1. C40 CrSi2 (P6222), (10-10) surface, ending in half a plane of Si over Cr and, on the other side, ending in half a plane of Si over Si: r²SCAN mean specific surface energy 2.45 J m⁻², average of the principal surface stresses (mean of both faces, tension positive) 2.9 N/m
2. CaAlSiH(101̄1) slab (P3m1, No. 156), terminated by H over Al and, on the other side, terminated by Si over Ca: r²SCAN mean specific surface energy 1.25 J m⁻², average of the principal surface stresses (mean of both faces, tension positive) 0.3 N/m
3. YbPdPb (P-62m), (11-20) surface, ending in 2 Pb over 3 Pd and, on the other side, ending in Pb over 2 Yb: r²SCAN mean specific surface energy 1.05 J m⁻², average of the principal surface stresses (mean of both faces, tension positive) 0.8 N/m
4. Lu₂CoAl₃(101̄1) slab (P6₃/mmc, No. 194), terminated by a half-occupied layer of Lu over 2 Al and, on the other side, terminated by a half-occupied layer of Lu over Lu and Al: r²SCAN mean specific surface energy 1.66 J m⁻², average of the principal surface stresses (mean of both faces, tension positive) 1.4 N/m
5. Ca₂Ag₃Au(201̄) slab (Cm, No. 8), terminated by CaAg over Au and, on the other side, terminated by CaAg over Ag: r²SCAN mean specific surface energy 0.74 J m⁻², average of the principal surface stresses (mean of both faces, tension positive) 0.4 N/m
6. Y3Mg3PdGa2 (P-62m), (0001) surface, ending in Mg3Ga2 over Y3Pd and, on the other side, ending in Y3Pd over Mg3Ga2: r²SCAN mean specific surface energy 1.32 J m⁻², average of the principal surface stresses (mean of both faces, tension positive) 0.0 N/m
7. SrAg₂InGe(001) slab (Imm2, No. 44), terminated by a half-occupied layer of Ag over Sr and, on the other side, terminated by a half-occupied layer of Ag over In: r²SCAN mean specific surface energy 0.87 J m⁻², average of the principal surface stresses (mean of both faces, tension positive) 0.4 N/m
8. Y₅Bi₄Se(100) slab (I4/m, No. 87), terminated by YSe over YBi and, on the other side, terminated by YBi over Bi: r2SCAN+rVV10 mean specific surface energy 0.89 J m⁻², average of the principal surface stresses (mean of both faces, tension positive) 0.7 N/m
9. IrGe₄(101̄1) slab (P3₁21, No. 152), terminated by a half-occupied layer of Ge over Ge: r²SCAN mean specific surface energy 0.97 J m⁻², average of the principal surface stresses (mean of both faces, tension positive) 1.6 N/m
10. Ca₄PtZn₃(001) slab (Pmm2, No. 25), terminated by Ca over Zn: r²SCAN mean specific surface energy 0.49 J m⁻², average of the principal surface stresses (mean of both faces, tension positive) 0.1 N/m
11. Ni₃PtSi₄(100) slab (Pm, No. 6), terminated by Si over 2 Ni and, on the other side, terminated by Si over NiPt, Si and Si: r²SCAN mean specific surface energy 2.16 J m⁻², average of the principal surface stresses (mean of both faces, tension positive) 2.3 N/m
12. ZrMn₆Ge₆(101̄0) slab (P6/mmm, No. 191), terminated by 2 Ge over 4 Mn and, on the other side, terminated by ZrMn₂Ge₂ over 2 Ge: r²SCAN mean specific surface energy 1.49 J m⁻², average of the principal surface stresses (mean of both faces, tension positive) 0.4 N/m
13. Cd₂Sn₂SbAs₃(100) slab (C2, No. 5), terminated by CdSn over 2 As and, on the other side, terminated by SbAs over CdSn: r2SCAN+rVV10 mean specific surface energy 0.79 J m⁻², average of the principal surface stresses (mean of both faces, tension positive) 0.7 N/m
14. LaCoAsN(001) slab (P4/nmm, No. 129), terminated by As over 2 Co and, on the other side, terminated by La over N: r²SCAN mean specific surface energy 0.97 J m⁻², average of the principal surface stresses (mean of both faces, tension positive) 2.0 N/m
15. YRu₂P₂(001) slab (I4/mmm, No. 139), terminated by Y over P and, on the other side, terminated by P over 2 Ru: r²SCAN mean specific surface energy 1.23 J m⁻², average of the principal surface stresses (mean of both faces, tension positive) 0.4 N/m
16. AgInTeSe(110) slab (Cc, No. 9), terminated by Se over In, Se and In and, on the other side, terminated by Ag over Te: r2SCAN+rVV10 mean specific surface energy 0.43 J m⁻², average of the principal surface stresses (mean of both faces, tension positive) 0.1 N/m